Simulation summary

When the protonolysis reaction MoCl<sub>2</sub>F<sub>4</sub>(g) + HCl(g) → MoCl<sub>3</sub>F<sub>3</sub>(g) + HF(g) is calculated with PW6B95-D3(BJ)//ωB97X-D3(BJ) (remark: the same calculation in ωB97M-V missed its lab check on activation energies), the enthalpy barrier at 298 K with respect to the free reactants on the singlet potential energy surface is 78.9 kJ mol⁻¹.

We ran CCSD(T)//ωB97X-D3(BJ) on the exchange reaction GeH<sub>3</sub>Cl(g) + BH<sub>3</sub>(g) → GeH<sub>4</sub>(g) + BH<sub>2</sub>Cl(g) (remark: not checked against measurements; its basis overbinds saddles with such heavy atoms, so the barrier is probably too low) and found that its enthalpy barrier at 298 K with respect to the free reactants on the singlet potential energy surface is 48.7 kJ mol⁻¹.

We ran PW6B95-D3(BJ)//ωB97X-D3(BJ) on the protonolysis reaction SiClI<sub>3</sub>(g) + HI(g) → SiI<sub>4</sub>(g) + HCl(g) (remark: the same calculation in ωB97M-V missed its lab check on activation energies) and found that its enthalpy barrier at 298 K with respect to the free reactants on the singlet potential energy surface is 162.3 kJ mol⁻¹.

When the gas-phase abstraction Ti(CH3)2Cp2 + O → Ti(CH2)(CH3)Cp2 + OH is calculated with PW6B95-D3(BJ)//ωB97X-D3(BJ) (remark: the same calculation in ωB97M-V missed its lab check on activation energies), the ΔH‡ (298 K, triplet path, vs. separated reactants) is -19.0 kJ mol⁻¹.

We ran PBE0-D3(BJ)//ωB97X-D3(BJ) on the protonolysis reaction MoO(CH<sub>3</sub>O)Cl<sub>3</sub>(g) + CH<sub>3</sub>OH(g) → MoO(CH<sub>3</sub>O)<sub>2</sub>Cl<sub>2</sub>(g) + HCl(g) (remark: the same calculation in ωB97M-V missed its lab check on activation energies) and found that its enthalpy barrier at 298 K with respect to the free reactants on the singlet potential energy surface is -4.8 kJ mol⁻¹.

When the bimolecular gas-phase exchange RhCl3 + SiH2I2 → RhCl2I + SiH2ClI is calculated with PBE0-D3(BJ)//ωB97X-D3(BJ) (remark: not checked against measurements; a ground state's spin is unsure), the enthalpy barrier at 298 K with respect to the free reactants on the singlet potential energy surface is -61.3 kJ mol⁻¹.

We ran PBE0-D3(BJ)//ωB97X-D3(BJ) on the gas-phase ligand exchange SiBr4 + Al(N(CH3)2)3 → SiBr3N(CH3)2 + Al(N(CH3)2)2Br (remark: not checked against measurements) and found that its enthalpy barrier at 298 K with respect to the free reactants on the singlet potential energy surface is 6.6 kJ mol⁻¹.

When the protolytic elimination of HCl from RuCl4 + HCOOH to form Ru(HCOO)Cl3 in the gas phase is calculated with PBE0-D3(BJ)//ωB97X-D3(BJ) (remark: the same calculation in ωB97M-V missed its lab check on activation energies; the saddle lies below the separated products; a ground state's spin is unsure), the ΔH‡ (298 K, triplet path, vs. separated reactants) is 12.9 kJ mol⁻¹.

When the gas-phase protolysis TaCl4F + HF → TaCl3F2 + HCl is calculated with PBE0-D3(BJ)//ωB97X-D3(BJ) (remark: the same calculation in ωB97M-V missed its lab check on activation energies), the enthalpy barrier at 298 K with respect to the free reactants on the singlet potential energy surface is -8.1 kJ mol⁻¹.

We ran r²SCAN-D4//ωB97X-D3(BJ) on the protonolysis channel of the gas-phase MoI4 + (CH3)2NNH2 reaction leading to Mo(CH3N(CH3)NH)I3 + HI (remark: the same calculation in ωB97M-V missed its lab check on activation energies) and found that its ΔH‡ (298 K, triplet path, vs. separated reactants) is -1.8 kJ mol⁻¹.

When the protonolysis reaction Ru(OH)<sub>2</sub>F<sub>3</sub>(g) + H<sub>2</sub>O(g) → Ru(OH)<sub>3</sub>F<sub>2</sub>(g) + HF(g) is calculated with PW6B95-D3(BJ)//ωB97X-D3(BJ) (remark: the same calculation in ωB97M-V missed its lab check on activation energies), the Δ‡H at 298 K (doublet PES, referenced to separated reactants) is 5.3 kJ mol⁻¹.

When the gas-phase protolysis TaH2(CH3O)3 + H2 → TaH3(CH3O)2 + CH3OH is calculated with CCSD(T)//ωB97X-D3(BJ) (remark: the same calculation in ωB97M-V missed its lab check on activation energies; the saddle lies below the separated products; its basis overbinds saddles with such heavy atoms, so the barrier is probably too low), the enthalpy barrier at 298 K with respect to the free reactants on the singlet potential energy surface is 109.4 kJ mol⁻¹.

We ran r²SCAN-D4//ωB97X-D3(BJ) on the protolysis of CpRh(CO)2 by PH<sub>3</sub> in the gas phase, giving Rh(PH<sub>2</sub>)(CO)<sub>2</sub> and cyclopentadiene (remark: the same calculation in ωB97M-V missed its lab check on activation energies; the saddle lies below the separated products) and found that its enthalpy barrier at 298 K with respect to the free reactants on the singlet potential energy surface is 69.4 kJ mol⁻¹.

We ran ωB97M-V//ωB97X-D3(BJ) on the gas-phase protolysis IrF6 + CH3SH → Ir(CH3S)F5 + HF (remark: this method missed its lab check on activation energies; strong spin-orbit coupling is left out) and found that its Δ‡H at 298 K (doublet PES, referenced to separated reactants) is 41.7 kJ mol⁻¹.

When the exchange reaction SnH<sub>2</sub>(CH<sub>3</sub>)<sub>2</sub>(g) + BH<sub>3</sub>(g) → SnH<sub>3</sub>(CH<sub>3</sub>)(g) + BH<sub>2</sub>CH<sub>3</sub>(g) is calculated with PBE0-D3(BJ)//ωB97X-D3(BJ) (remark: not checked against measurements), the enthalpy barrier at 298 K with respect to the free reactants on the singlet potential energy surface is 14.5 kJ mol⁻¹.

We ran ωB97M-V//ωB97X-D3(BJ) on the gas-phase addition MoO2Br2 + SiH3N(CH3)2 → MoO(N(CH3)2)(SiH3O)Br2 (remark: not checked against measurements) and found that its enthalpy barrier at 298 K with respect to the free reactants on the singlet potential energy surface is 15.8 kJ mol⁻¹.

When the protonolysis reaction Hf(CH<sub>3</sub>O)<sub>2</sub>(OH)<sub>2</sub>(g) + H<sub>2</sub>O(g) → Hf(CH<sub>3</sub>O)(OH)<sub>3</sub>(g) + CH<sub>3</sub>OH(g) is calculated with PW6B95-D3(BJ)//ωB97X-D3(BJ) (remark: the same calculation in ωB97M-V missed its lab check on activation energies; the saddle lies below the separated products), the enthalpy barrier at 298 K with respect to the free reactants on the singlet potential energy surface is -8.6 kJ mol⁻¹.

We ran PW6B95-D3(BJ)//ωB97X-D3(BJ) on the gas-phase ligand exchange SnH2(CH3)2 + SiH4 → SnH3(CH3) + SiH3CH3 (remark: not checked against measurements) and found that its enthalpy barrier at 298 K with respect to the free reactants on the singlet potential energy surface is 252.1 kJ mol⁻¹.

When the gas-phase reaction MoH2Cp2 + SiF(OSiH3)3 → MoH2CpF + Si(OSiH3)3(cyclo[CHCHCHCHCH]) (second reactant: a molecular model of a fluoride; surface modeled: silica) is calculated with ωB97M-V//ωB97X-D3(BJ) (remark: not checked against measurements; the saddle lies below the separated products), the enthalpy barrier at 298 K with respect to the free reactants on the singlet potential energy surface is 197.5 kJ mol⁻¹.

When the gas-phase abstraction Ga(C2H5)3 + Cl → Ga(CH3CH)(C2H5)2 + HCl is calculated with ωB97M-V//ωB97X-D3(BJ) (remark: this method missed its lab check on activation energies; the saddle lies below the separated products), the Δ‡H at 298 K (doublet PES, referenced to separated reactants) is -57.9 kJ mol⁻¹.

We ran PBE0-D3(BJ)//ωB97X-D3(BJ) on the protolytic elimination of HCl from AlCl3 + PH3 to form Al(PH2)Cl2 in the gas phase (remark: the same calculation in ωB97M-V missed its lab check on activation energies; the saddle lies below the separated products) and found that its enthalpy barrier at 298 K with respect to the free reactants on the singlet potential energy surface is 65.0 kJ mol⁻¹.

We ran PW6B95-D3(BJ)//ωB97X-D3(BJ) on the vapor-phase protolysis InCp + CH<sub>3</sub>SH → In(CH<sub>3</sub>S) + C5H6 (remark: the same calculation in ωB97M-V missed its lab check on activation energies) and found that its enthalpy barrier at 298 K with respect to the free reactants on the singlet potential energy surface is 60.2 kJ mol⁻¹.

We ran r²SCAN-D4//ωB97X-D3(BJ) on the gas-phase ligand exchange GeH4 + Al(CH3)2Cl → GeH3Cl + AlH(CH3)2 (remark: not checked against measurements; the saddle lies below the separated products) and found that its enthalpy barrier at 298 K with respect to the free reactants on the singlet potential energy surface is 91.9 kJ mol⁻¹.

When the bimolecular oxidative-addition reaction between PtCl2(CO)(g) and Cl2(g) producing PtCl4(CO)(g) is calculated with r²SCAN-D4//ωB97X-D3(BJ) (remark: the same calculation in ωB97M-V missed its lab check on activation energies; spin-contaminated), the enthalpy barrier at 298 K with respect to the free reactants on the singlet potential energy surface is 0.2 kJ mol⁻¹.